Calculations on La4Sn3 (I-43d) with WC yield a calculated band gap of 0.0 eV.
Calculations on the (10-10) surface of wurtzite BP (8.3 Å thick layer) with HSE06+D3(BJ) yield an ionization potential of 5.6 eV.